Computed values

Crystal  Symmetry  Case  Theory  Remark  Result
gas-phase electron-impact dissociative ionization InF₃(C₂H₄) + e⁻ → F⁺ + InF₂(C₂H₄) + 2e⁻  -  -  r2SCAN-D4//ωB97X-D3(BJ)  not checked against measurements  E_th (thermochemical, 0 K) 22.12 eV
reaction Ni(CH2CHCH2)Cp(g) + 2 SiH4(g) → NiSi2(s) + CpH(g) + CH3CHCH2(g) + 3 H2(g)  -  -  optB88-vdW//rev-vdW-DF2  this method missed its lab check, putting depositions too far uphill  electronic energy change of the reaction, ΔE -2.14 eV; reaction free energy at 200 °C with each gas at 1 bar -3.22 eV; reaction free energy at 300 °C with each gas at 1 bar -3.45 eV; reaction free energy at 400 °C with each gas at 1 bar -3.68 eV
amorphous In-Ga-Zn oxide (In:Ga:Zn = 4:1:1)  -  In atom (bonded to 5 O; 3.44 Å from the defect) at an O vacancy holding one H (charge -1; as H on metal; the missing O was bonded to 4 In; nearest metals Ga at 1.7 Å, In at 1.7 Å, In at 1.8 Å, In at 3.2 Å and Zn at 3.6 Å)  LAK on r2SCAN geometries  such values missed their lab check, which had only other elements; a learned potential made the glass; it may ionize in a larger cell; metals trap two of the electrons, and in HSE06 such forms are almost never as stable as charge +1  ¹¹⁵In quadrupolar coupling constant C_Q 168 MHz
SiHCl* → SiH* + Cl* on Si-terminated TiSi(210) (b < c < a)  -  -  rev-vdW-DF2  not checked against measurements  energy change of the surface reaction, each species adsorbed on its own 0.00 eV
Si(100)-(2×1):H with one H per dimer atom  -  reaction Si-H* + Ru(PhEt)(Et-chd) → Si-Ru(PhEt)(Et-chd·H)* (Ru(PhEt)(Et-chd) = (1-ethyl-1,4-cyclohexadiene)(ethylbenzene)ruthenium), surface cell area 1.18 nm², p = 10 Pa  transition-state theory on HSE06-D3(BJ)//r2SCAN+rVV10  r2SCAN+rVV10 missed its lab check on sticking probabilities; a lower path may exist; crowded by its periodic images; the product can fall back, so it assumes a further step that takes 1 s; with estimated vibrations  log₁₀ of the net reaction rate per surface site (s⁻¹) at 150 °C, side reactions ignored -11.3; log₁₀ of the net reaction rate per surface site (s⁻¹) at 250 °C, side reactions ignored -9.9; log₁₀ of the net reaction rate per surface site (s⁻¹) at 350 °C, side reactions ignored -9.2; log₁₀ of the net reaction rate per surface site (s⁻¹) at 450 °C, side reactions ignored -10.0
α-cristobalite SiO2(101) with 4.9 single silanols per nm², after adsorbing 3.7 HCl per nm²  -  1.63 nm² cell  r2SCAN+rVV10  -  vacuum-referenced valence-band maximum (VBM) of the slab -7.64 eV; E_CBM − E_vac of the slab -2.27 eV
monoclinic HfO2(001) between Ti3AlC(001) electrodes  -  Hf atom (bonded to 5 O at 1.97 to 2.29 Å and 1 N at 2.75 Å; bonded to the added N; 2.7 Å into the monoclinic HfO2(001) from the electrode's outer plane) at interstitial N (0.4 Å outside the electrode's outer plane) in a stack  LAK ΔSCF on r2SCAN geometries  atoms' shifts narrowly missed their lab check; one small model of the interface; the stack's own moments are left out; a final state screened by an electron from the metal, up to 1 eV under the poorly screened one; the oxide's binding energies are probably too high  Hf 4f binding-energy shift from gaseous HfF₄ (Fermi-level reference for the solid, vacuum-level reference for the gas) -8.75 eV
the aqueous cleavage of the Ge-Ge bond of GeF3-GeH3 (a cluster model of germanium) by water  -  3 further explicit waters, in pure water, associative path  ωB97M-V/SMD//B3LYP-D4  this method missed its lab check; no saddle was found, so a constrained structure stands in for it  Gibbs free energy of the first transition state (Ge-O bond formation) relative to the separated reactants at 25 °C 27.0 kJ/mol
aqueous-phase attack of the NH₂O⁻ ion that cleaves the Si–N bond of Si(OH)₃-NH₂ (a cluster representing silicon nitride)  -  with 3 extra explicit water molecules and 1 M etchant, via an associative route other than the lowest route identified  PBE0-D3(BJ)/SMD//B3LYP-D4  this method missed its lab check; ωB97M-V's Si-N barriers are far below those from measured etch rates  Gibbs free energy barrier at 25 °C (largest rise from the reactants or any preceding minimum) 60.9 kJ/mol
the gas-phase reaction WO2Cl → WOCl + O  -  -  CCSD(T)//PBE0-D3(BJ)  not checked against measurements  enthalpy of reaction at 298 K 683.6 kJ/mol
dissociative attachment process e + TaF₅(OH₂) → F⁻ + TaF₄(OH₂) in the gas phase  -  -  r2SCAN-D4//ωB97X-D3(BJ)  not checked against measurements  E_th (thermochemical, 0 K) 3.07 eV
gas-phase reaction MoCpMe(CO)3 → MoCp(CO)3 + Me  -  -  a collision-limit estimate on PBE0-D3(BJ)  not checked against measurements  log10 of the upper limit to the high-pressure-limit rate constant (s⁻¹) at 200 °C -1.7; log10 of the upper limit to the high-pressure-limit rate constant (s⁻¹) at 300 °C 1.8; log10 of the upper limit to the high-pressure-limit rate constant (s⁻¹) at 400 °C 4.3
perovskite SrTiO₃ with 1 Mg substituting for Ti and 1 O vacancy per 8 formula units  -  lowest-energy configuration found, zero stress, space group Pm, pseudocubic axes with a ≤ b ≤ c  LDA  the same calculation in PBEsol on the r2SCAN+rVV10 structure missed its lab check  ε_∞ along a 5.70; high-frequency dielectric constant along b 5.69; ε_∞ (E ∥ c) 5.73
porous organosilicate glass (SiCOH) with two methyl groups to three Si (modelled as Si27C18O45H54)  -  reaction Si-O + NH3 → Si-NH2 + H-O of one molecule with one Si-O bond, at one 1.64 Å bond picked for a low transition state, with the attacked Si bonded to 3 O and 1 C, and the leaving O to 2 Si at an angle of 131° to the bond, with the molecule beside it, before it reacts  r2SCAN+rVV10  the glass is a bond-switching model  d(Si–O) between the attacked and leaving atoms 1.64 Å; Si···N separation of the attacked centre and the guest molecule's N 3.52 Å; N(molecule)–H(transferred) distance 1.02 Å; d(O_leaving–H_transferred) 4.31 Å
W (110), bare  -  reaction Ru(PhEt)(Et-chd) → C16H21Ru* + H* (by C-H scission; Ru(PhEt)(Et-chd) = (1-ethyl-1,4-cyclohexadiene)(ethylbenzene)ruthenium), lateral cell area: 1.13 nm²  RPBE//r2SCAN+rVV10  r2SCAN+rVV10 missed its lab check on barriers; crowded by its periodic images  saddle-point energy relative to the isolated reactants -0.96 eV
isolated neutral Ne–Ag atom pair  -  lowest state found, V(r)/(Z_1Z_2e²/4πε_0r)  scalar-relativistic r2SCAN  not checked against measurements  φ(r = 1.8 Å) 0.000611; φ(r = 2 Å) 0.000299; φ(r = 2.2 Å) 0.000148; φ(r = 2.4 Å) 7.3e-05; φ(r = 2.6 Å) 3.45e-05; φ(r = 2.8 Å) 1.47e-05
In-Zn-O in the amorphous phase (In:Zn at. ratio 1:1)  -  O atom (bonded to 4 In at 2.10 to 2.26 Å), non-defective cell, melt-quench realization 4  r2SCAN  such values missed their lab check; a learned potential made the glass  oxygen-17 quadrupolar coupling C_Q 2.55 MHz; quadrupolar asymmetry parameter η_Q 0.72
3C-SiC  F4̄3m  carbon–silicon divacancy (V_C–V_Si), 3C polytype, charge 0, spin 1, about C3v symmetry, nucleus: Si with 4 C at 1.88 to 1.89 Å, 4.65 Å from the atom with the most spin, mean of 3 alike  DD-PBE0 on HSE06 geometries  the isotropic part lacks core polarization  isotropic HFCC of ²⁹Si -1.62 MHz; anisotropic HF interaction constant b for ²⁹Si (defined by A∥ = a + 2b) -0.33 MHz
reaction Ni(tmeda)Cl2* → Ni(tmeda)Cl* + Cl* on Ni-terminated δ-Ni2Si(100) (axes b < a < c)  -  tmeda: tetramethylethylenediamine  RPBE//rev-vdW-DF2  this method puts whole depositions too far uphill; may be bound too weakly, as this method favours another spin  energy change of the surface reaction, each species adsorbed on its own -0.93 eV
Rh  Fm3̄m  free-standing (111) slab, 0.44 nm thick,, thickness of 2 atomic planes  r2SCAN  the relaxation wasn't fully converged; magnetic here, unlike the bulk, perhaps spuriously  relaxed d_1,2 (top layer = 1) 2.130 Å
monoclinic ZrO₂, space group P21/c, doped with neodymium (18.8% of cation sites) and containing 4.69% compensating oxygen vacancies  -  unstressed, disorder represented by a single Zr₂₆Nd₆O₆₁ quasirandom cell  r2SCAN+rVV10  not checked against measurements  smallest of the three pseudocubic lattice parameters 5.218 Å; intermediate pseudocubic lattice parameter 5.275 Å; longest cell edge in the pseudocubic setting 5.348 Å
amorphous Ta₂O₅ slab bearing 4.7 OH per square nanometer of surface  -  band of the Ta-O stretch of OH bonded to Ta (mixed with the bend of OH bonded to Ta; the lower in wavenumber of 2 such; one mode per cell), lateral cell size 1.3 nm²  rev-vdW-DF2  one small patch, and a learned potential made the glass  mean bond length ⟨r⟩ of the stretching bonds 1.988 Å
initially bare MgO(100), after adsorbing 2.8 HF per nm²  -  1.41 nm² cell  r2SCAN+rVV10  a rebuilt layer, which a real surface needn't reach  broken back-bond count per simulation cell 7
bixbyite In₂O₃  -  Cu atom occupying an In lattice site (Cu_In), In site, CN = 6 (O), d_avg = 2.18 Å, M = 2 μB (q = 0), 1 μB (q = -1), metastable at q = -1  HSE06  the host also self-traps holes; from an extrapolated curve; such barriers missed their lab check, and real ones can be far lower  classical hole capture barrier at charge -1 from the configuration coordinate diagram 0.23 eV